Compound	System	Theory	Remark	Result
substitutional Pd on one Si site 4.5 Å below the Si-terminated IrSi(011) surface	b < a < c setting	rev-vdW-DF2	a whole plane shifted sideways, so it may depend on the slab's size	height of Pd above the clean surface's top atoms -4.47 Å; displacement of Pd from the lattice site 0.58 Å; distance from Pd to the nearest Ir 2.55 Å; distance from Pd to the nearest Si 2.73 Å; Bader charge of Pd -0.08 e; largest displacement of a host atom 0.70 Å
Pd_Si in tetragonal MoSi2(110) (Mo/Si termination, site depth 2.3 Å)	-	rev-vdW-DF2	-	height of Pd above the clean surface's top atoms -2.15 Å; displacement of Pd from the lattice site 0.14 Å; distance from Pd to the nearest Si 2.44 Å; distance from Pd to the nearest Mo 2.70 Å; Bader charge of Pd -0.73 e; largest displacement of a host atom 0.22 Å